{"compound": "TaNbC2", "space_group": "R-3m", "system": "spin-orbit: if heavy", "method": "Eliashberg theory (on r²SCAN's linear response, with PBEsol's spin-orbit correction)", "superconducting Tc within the isotropic approximation to Eliashberg theory [K]": 12.8, "anisotropic Eliashberg Tc (r2SCAN, with any spin-orbit correction) [K]": 13.2, "λe-ph": 0.93, "ω_log (r2SCAN, with any SOC correction) [meV]": 22.9, "r2SCAN electronic specific heat coefficient γ, including any spin-orbit correction [mJ/(mol K²)]": 5.80, "clean-limit λL (r2SCAN, SOC-corrected where applicable) [nm]": 38}
{"compound": "Sr3GeO5", "space_group": "P4/ncc", "method": "r²SCAN", "modulus of rigidity [GPa]": 43, "Young's modulus E [GPa]": 101}
{"compound": "(001)-oriented KNaSb2Se2S2 surface", "space_group": "P1", "method": "r²SCAN+rVV10", "surface energy [J m-2]": 0.25}
{"compound": "CaScB3O7", "space_group": "Cmm2", "method": "r²SCAN", "εs": 9.9}